First-principles data

r²SCAN gives CaGaAs (Pnma) a plasma frequency of 1.01 eV, a rms Fermi velocity of 3.67 ×10⁵ m/s, a resistivity times mean free path of 196 ×10⁻¹⁶ Ω m², a lowest plasma frequency of 0.81 eV, a highest plasma frequency of 1.30 eV and a resistivity times mean free path along best axis of 130 ×10⁻¹⁶ Ω m².
r²SCAN predicts that Hf<sub>3</sub>Ir<sub>2</sub>Sn<sub>3</sub> (P-62m) has a plasma frequency of 3.66 eV, a rms Fermi velocity of 4.64 ×10⁵ m/s, a resistivity times mean free path of 18.5 ×10⁻¹⁶ Ω m², a lowest plasma frequency of 3.07 eV, a highest plasma frequency of 3.92 eV and a resistivity times mean free path along best axis of 15.8 ×10⁻¹⁶ Ω m².
r2SCAN+rVV10 predicts that Ba<sub>5</sub>AcS<sub>6</sub> (C2/m) has a plasma frequency of 2.47 eV, a rms Fermi velocity of 5.72 ×10⁵ m/s, a resistivity times mean free path of 47.1 ×10⁻¹⁶ Ω m², a lowest plasma frequency of 2.36 eV, a highest plasma frequency of 2.65 eV and a resistivity times mean free path along best axis of 41.3 ×10⁻¹⁶ Ω m².
r²SCAN predicts that BaEuAg2 (Pmn21) has a plasma frequency of 2.62 eV, a rms Fermi velocity of 3.61 ×10⁵ m/s, a resistivity times mean free path of 27.7 ×10⁻¹⁶ Ω m², a lowest plasma frequency of 2.43 eV, a highest plasma frequency of 2.95 eV and a resistivity times mean free path along best axis of 22.2 ×10⁻¹⁶ Ω m².
r²SCAN gives Mg<sub>17</sub>PdZn<sub>11</sub> (Cm) a plasma frequency of 4.25 eV, a rms Fermi velocity of 6.56 ×10⁵ m/s, a resistivity times mean free path of 19.0 ×10⁻¹⁶ Ω m², a lowest plasma frequency of 4.17 eV, a highest plasma frequency of 4.38 eV and a resistivity times mean free path along best axis of 17.8 ×10⁻¹⁶ Ω m².
r²SCAN predicts that Sc<sub>4</sub>NCl<sub>5</sub> (C2/m) has a plasma frequency of 1.62 eV, a rms Fermi velocity of 3.74 ×10⁵ m/s, a resistivity times mean free path of 76.6 ×10⁻¹⁶ Ω m², a lowest plasma frequency of 0.25 eV, a highest plasma frequency of 2.75 eV and a resistivity times mean free path along best axis of 26.8 ×10⁻¹⁶ Ω m².
r²SCAN gives Tb<sub>2</sub>Rh<sub>3</sub>Ge<sub>5</sub> (Ibam) a plasma frequency of 2.66 eV, a rms Fermi velocity of 3.29 ×10⁵ m/s, a resistivity times mean free path of 25.6 ×10⁻¹⁶ Ω m², a lowest plasma frequency of 2.36 eV, a highest plasma frequency of 2.90 eV and a resistivity times mean free path along best axis of 22.2 ×10⁻¹⁶ Ω m².
r²SCAN predicts that Y<sub>2</sub>NbMnSi<sub>2</sub> (P-4m2) has a plasma frequency of 2.20 eV, a rms Fermi velocity of 2.82 ×10⁵ m/s, a resistivity times mean free path of 30.4 ×10⁻¹⁶ Ω m², a lowest plasma frequency of 2.14 eV, a highest plasma frequency of 2.32 eV and a resistivity times mean free path along best axis of 29.9 ×10⁻¹⁶ Ω m².
r²SCAN predicts that Ta<sub>2</sub>WMn (Fm-3m) has a plasma frequency of 5.47 eV, a rms Fermi velocity of 6.00 ×10⁵ m/s, a resistivity times mean free path of 11.4 ×10⁻¹⁶ Ω m² and a spin polarisation of current of -56 %.
r²SCAN gives Ca2IrGa2 (C2/c) a plasma frequency of 3.15 eV, a rms Fermi velocity of 3.64 ×10⁵ m/s, a resistivity times mean free path of 19.6 ×10⁻¹⁶ Ω m², a lowest plasma frequency of 2.73 eV, a highest plasma frequency of 3.60 eV and a resistivity times mean free path along best axis of 16.3 ×10⁻¹⁶ Ω m².
r²SCAN gives Nb3Mo2 (I4/mmm) a plasma frequency of 7.34 eV, a rms Fermi velocity of 7.48 ×10⁵ m/s, a resistivity times mean free path of 7.10 ×10⁻¹⁶ Ω m², a lowest plasma frequency of 6.40 eV, a highest plasma frequency of 7.76 eV and a resistivity times mean free path along best axis of 6.35 ×10⁻¹⁶ Ω m².
r²SCAN gives LaAgAl<sub>4</sub>Ge<sub>2</sub> (R-3m) a plasma frequency of 3.58 eV, a rms Fermi velocity of 7.12 ×10⁵ m/s, a resistivity times mean free path of 28.1 ×10⁻¹⁶ Ω m², a lowest plasma frequency of 1.82 eV, a highest plasma frequency of 4.19 eV and a resistivity times mean free path along best axis of 20.7 ×10⁻¹⁶ Ω m².
r²SCAN gives YMgCo<sub>2</sub>Ge<sub>2</sub> (P-3m1) a plasma frequency of 4.31 eV, a rms Fermi velocity of 4.83 ×10⁵ m/s, a resistivity times mean free path of 14.0 ×10⁻¹⁶ Ω m², a lowest plasma frequency of 3.12 eV, a highest plasma frequency of 4.79 eV and a resistivity times mean free path along best axis of 11.2 ×10⁻¹⁶ Ω m².
r²SCAN gives ScZn<sub>4</sub>Ga (P6/mmm) a plasma frequency of 6.34 eV, a rms Fermi velocity of 8.53 ×10⁵ m/s, a resistivity times mean free path of 10.9 ×10⁻¹⁶ Ω m², a lowest plasma frequency of 5.70 eV, a highest plasma frequency of 7.46 eV and a resistivity times mean free path along best axis of 8.77 ×10⁻¹⁶ Ω m².
r²SCAN gives Sc5Ga3 (C2/m) a plasma frequency of 1.59 eV, a rms Fermi velocity of 1.55 ×10⁵ m/s, a resistivity times mean free path of 33.4 ×10⁻¹⁶ Ω m², a lowest plasma frequency of 1.13 eV, a highest plasma frequency of 2.02 eV and a resistivity times mean free path along best axis of 22.1 ×10⁻¹⁶ Ω m².
r2SCAN+rVV10 predicts that GeNbTe4 (Cmc21) has a plasma frequency of 1.96 eV, a rms Fermi velocity of 2.79 ×10⁵ m/s, a resistivity times mean free path of 38.9 ×10⁻¹⁶ Ω m², a lowest plasma frequency of 1.56 eV, a highest plasma frequency of 2.41 eV and a resistivity times mean free path along best axis of 26.9 ×10⁻¹⁶ Ω m².
r²SCAN predicts that YbPd(CO<sub>3</sub>)<sub>2</sub> (P-1) has a plasma frequency of 0.55 eV, a rms Fermi velocity of 0.55 ×10⁵ m/s, a resistivity times mean free path of 102 ×10⁻¹⁶ Ω m², a lowest plasma frequency of 0.35 eV, a highest plasma frequency of 0.72 eV and a resistivity times mean free path along best axis of 65.1 ×10⁻¹⁶ Ω m².
r²SCAN predicts that BaRuAuP (P4/nmm) has a plasma frequency of 3.46 eV, a rms Fermi velocity of 5.42 ×10⁵ m/s, a resistivity times mean free path of 24.9 ×10⁻¹⁶ Ω m², a lowest plasma frequency of 1.82 eV, a highest plasma frequency of 4.04 eV and a resistivity times mean free path along best axis of 19.2 ×10⁻¹⁶ Ω m².
r²SCAN gives Fe<sub>3</sub>Co (Cmcm) a plasma frequency of 6.07 eV, a rms Fermi velocity of 7.45 ×10⁵ m/s, a resistivity times mean free path of 11.6 ×10⁻¹⁶ Ω m², a lowest plasma frequency of 5.84 eV, a highest plasma frequency of 6.29 eV and a resistivity times mean free path along best axis of 10.5 ×10⁻¹⁶ Ω m².
r²SCAN gives Sc<sub>2</sub>CoCu (P4/mmm) a plasma frequency of 4.07 eV, a rms Fermi velocity of 4.47 ×10⁵ m/s, a resistivity times mean free path of 14.1 ×10⁻¹⁶ Ω m², a lowest plasma frequency of 2.67 eV, a highest plasma frequency of 4.62 eV and a resistivity times mean free path along best axis of 11.5 ×10⁻¹⁶ Ω m².
r²SCAN predicts that Ti<sub>4</sub>ZnGa<sub>3</sub> (Fmmm) has a plasma frequency of 4.00 eV, a rms Fermi velocity of 3.75 ×10⁵ m/s, a resistivity times mean free path of 11.9 ×10⁻¹⁶ Ω m², a lowest plasma frequency of 3.41 eV, a highest plasma frequency of 4.33 eV and a resistivity times mean free path along best axis of 10.3 ×10⁻¹⁶ Ω m².
r²SCAN gives CrB (Cmcm) a plasma frequency of 3.50 eV, a rms Fermi velocity of 2.72 ×10⁵ m/s, a resistivity times mean free path of 12.0 ×10⁻¹⁶ Ω m², a lowest plasma frequency of 3.42 eV, a highest plasma frequency of 3.56 eV and a resistivity times mean free path along best axis of 11.2 ×10⁻¹⁶ Ω m².
r²SCAN gives Sc<sub>3</sub>Rh<sub>4</sub>Sb (R-3m) a plasma frequency of 3.01 eV, a rms Fermi velocity of 2.96 ×10⁵ m/s, a resistivity times mean free path of 19.0 ×10⁻¹⁶ Ω m², a lowest plasma frequency of 2.98 eV, a highest plasma frequency of 3.07 eV and a resistivity times mean free path along best axis of 17.1 ×10⁻¹⁶ Ω m².
r2SCAN+U predicts that Sr<sub>3</sub>Mn<sub>2</sub>ScO<sub>9</sub> (P-3m1) has a plasma frequency of 1.64 eV, a rms Fermi velocity of 2.25 ×10⁵ m/s, a resistivity times mean free path of 43.7 ×10⁻¹⁶ Ω m², a lowest plasma frequency of 1.42 eV, a highest plasma frequency of 1.74 eV and a resistivity times mean free path along best axis of 39.4 ×10⁻¹⁶ Ω m².
r²SCAN predicts that Mg<sub>6</sub>ZnIn<sub>5</sub> (P2/m) has a plasma frequency of 8.07 eV, a rms Fermi velocity of 12.6 ×10⁵ m/s, a resistivity times mean free path of 10.1 ×10⁻¹⁶ Ω m², a lowest plasma frequency of 7.30 eV, a highest plasma frequency of 8.64 eV and a resistivity times mean free path along best axis of 9.12 ×10⁻¹⁶ Ω m².
r²SCAN gives LuNiZn<sub>4</sub> (P-6m2) a plasma frequency of 4.83 eV, a rms Fermi velocity of 5.37 ×10⁵ m/s, a resistivity times mean free path of 12.5 ×10⁻¹⁶ Ω m², a lowest plasma frequency of 4.44 eV, a highest plasma frequency of 5.52 eV and a resistivity times mean free path along best axis of 10.2 ×10⁻¹⁶ Ω m².
r2SCAN+rVV10 predicts that Ni<sub>2</sub>SnTe<sub>2</sub> (P6<sub>3</sub>/mmc) has a plasma frequency of 4.45 eV, a rms Fermi velocity of 5.11 ×10⁵ m/s, a resistivity times mean free path of 13.8 ×10⁻¹⁶ Ω m², a lowest plasma frequency of 2.67 eV, a highest plasma frequency of 5.11 eV and a resistivity times mean free path along best axis of 10.7 ×10⁻¹⁶ Ω m².
r²SCAN gives V2WAl (Ama2) a plasma frequency of 2.80 eV, a rms Fermi velocity of 2.17 ×10⁵ m/s, a resistivity times mean free path of 14.7 ×10⁻¹⁶ Ω m², a lowest plasma frequency of 2.55 eV, a highest plasma frequency of 3.20 eV and a resistivity times mean free path along best axis of 11.8 ×10⁻¹⁶ Ω m².
r²SCAN predicts that LaFeC<sub>2</sub> (P4<sub>1</sub>) has a plasma frequency of 0.26 eV, a rms Fermi velocity of 1.29 ×10⁵ m/s, a resistivity times mean free path of 987 ×10⁻¹⁶ Ω m², a lowest plasma frequency of 0.23 eV, a highest plasma frequency of 0.28 eV and a resistivity times mean free path along best axis of 917 ×10⁻¹⁶ Ω m².
r2SCAN+rVV10 predicts that UCe2Se4 (I-42d, No. 122) has a plasma frequency of 0.91 eV, a rms Fermi velocity of 1.04 ×10⁵ m/s, a resistivity times mean free path of 69.6 ×10⁻¹⁶ Ω m², a lowest plasma frequency of 0.79 eV, a highest plasma frequency of 0.96 eV and a resistivity times mean free path along best axis of 62.6 ×10⁻¹⁶ Ω m².
r²SCAN gives Sc<sub>2</sub>PdGa<sub>8</sub> (P4/mmm) a plasma frequency of 5.47 eV, a rms Fermi velocity of 7.55 ×10⁵ m/s, a resistivity times mean free path of 13.2 ×10⁻¹⁶ Ω m², a lowest plasma frequency of 3.88 eV, a highest plasma frequency of 6.11 eV and a resistivity times mean free path along best axis of 10.9 ×10⁻¹⁶ Ω m².
r²SCAN predicts that Mn2Au6Ga (P42/mnm) has a plasma frequency of 5.45 eV, a rms Fermi velocity of 7.61 ×10⁵ m/s, a resistivity times mean free path of 14.2 ×10⁻¹⁶ Ω m², a lowest plasma frequency of 5.10 eV, a highest plasma frequency of 6.09 eV and a resistivity times mean free path along best axis of 12.0 ×10⁻¹⁶ Ω m².